According to RPBE//rev-vdW-DF2, the loss of one H atom from adsorbed N2H4 to the Ru(0001) surface, leaving NH2NH* and H*, at a NH precoverage of 9.8 per nm² (slab cell with a surface area of 1.02 nm²) (remark: the layer rearranges into a higher form than its reference, and a lower one may exist; the reactant is unbound in this method, so this means little) has an activation barrier relative to the adsorbed reactant of 1.14 eV.